DFT results

| Formula | Symmetry | Case | Theory | Remark | Result |
|---|---|---|---|---|---|
| TaMoAuPt | Pmmm, no. 47 | - | rev-vdW-DF2 | - | E_f -0.25 eV atom⁻¹ |
| Ag2Hg2Sc2TeS5 | P1 | - | r2SCAN meta-GGA | - | direction-averaged hole mass m_h (harmonic mean) 1.196 m0 |
| CdZn4SeTe4 | R3m | -1.2% biaxial strain in the (10-10) plane | HSE06 hybrid DFT | - | volume 28.6 Å3/atom |
| TiMoGe2Si2 | C2 | - | MACE-MPA-0 (machine-learned potential) | - | wavenumber of the lowest-lying optical phonon at the Brillouin zone centre (negative if imaginary) 114.8 cm⁻¹ |
| Rb4Na2PAs | P-6m2, no. 187 | - | r2SCAN meta-GGA | - | theoretical band-gap energy 0.57 eV |
| wurtzite MgSe | P63mc, no. 186 | +2.25% [1-100] uniaxial strain | HSE06 hybrid DFT | - | volume 26.5 Å3/atom |
| InGaSb2 | C222, no. 21 | - | DFT (PBEsol) | - | volume 24.8 Å3/atom |
| Ti2CO | R3m, no. 160 | - | DFT (PBEsol) | - | C13 113.8 GPa; C33 533.9 GPa; C44 115.1 GPa; unscreened plasma energy averaged over polarisation directions 2.258 eV; intraband plasma energy for polarisation parallel to the basal plane 2.451 eV; free-carrier plasma energy in the c direction 1.812 eV |
| Sc2ZnSnO6 | R3, no. 146 | - | rigid-ion Morse (force field) | without LO-TO splitting | highest-frequency Γ mode without LO–TO splitting 760 cm⁻¹ |
| Rb2Au6Se3S | Cm, no. 8 | - | r2SCAN meta-GGA | - | bulk modulus K 14 GPa |
| RbCdIrI4Cl2 | C2, no. 5 | - | r2SCAN meta-GGA | - | Γ-point frequency of the computational cell's topmost phonon branch 304.1 cm⁻¹ |
| FeB-type TiSi | Pnma | -1% biaxial strain in the (001) plane | BEEF-vdW | - | density of electronic states g(E) within roughly 0.2 eV on either side of the Fermi level 0.314 states/eV per atom; E(ε) − E(0) 3.364 meV/atom; ⟨σ_∥⟩ (tension positive) -3.375 GPa |
| BaMgZnSe3 | Cmcm, no. 63 | - | DFT-LDA | - | volume 23.8 Å3/atom |
| Ba2GaAl7 | P-4m2, no. 115 | - | DFT (PBEsol) | - | ρ(300 K) 26.2 μΩ cm |
| Ga6NP2As3 | P3m1, no. 156 | - | r2SCAN meta-GGA | without LO-TO splitting | highest-frequency Γ mode without LO–TO splitting 588 cm⁻¹ |
| HfTiN2O | I4mm | - | BLYP+U | - | static relative permittivity 24.5 |
| Pd9MgZn2 | P-3m1, no. 164 | - | PET-MAD-S 1.6 (machine-learned potential) | - | v_t (polycrystal) 1.937 km/s; θ_D from the mean sound velocity 265.6 K |
| Ni3PtAu4 | R-3m, no. 166 | - | DFT-LDA | - | density of electronic states g(E) within roughly 0.4 eV on either side of the Fermi level 1.349 states/eV per atom; near-E_F spin polarization -33.97 %; maximum atom-resolved spin moment 0.362 μB |
| MgCrO4 | Cmcm, no. 63 | - | DFT (PBEsol) | - | theoretical E_g^dir 2.411 eV |
| RbGaSbH | P3m1 | - | r2SCAN+D3(BJ) | - | theoretical band-gap energy 1.06 eV |
| Al2Se5 | C2/m, no. 12 | - | optB88-vdW | - | E_f -0.64 eV atom⁻¹ |
| BaSr2CaO4 | Cmmm, no. 65 | (001) plane strained biaxially by -0.8% | DFT-LDA | - | E(ε) − E(0) 1.330 meV/atom; ⟨σ_∥⟩ (tension positive) -1.642 GPa |
| TaVC | Cm | - | r2SCAN meta-GGA | - | length of lattice vector a 5.203 Å; lattice constant b 9.044 Å; lattice constant c 4.736 Å; ρ_calc 10.91 g/cm^3; mean nearest-neighbour distance 2.060 Å; conventional unit cell angle β 90.55 deg |
| TaRu | Cmmm | - | DFT-LDA | - | density of electronic states g(E) within roughly 0.4 eV on either side of the Fermi level 0.849 states/eV per atom |